Calculated properties

r2SCAN run on TiCo (space group Pm-3m, #221), (110) plane strained biaxially by -1% finished: calculated VBM–CBM gap = 0.00 eV [observed: unstrained TiCo (Pm-3m): band gap 0 eV (a metal, no gap)]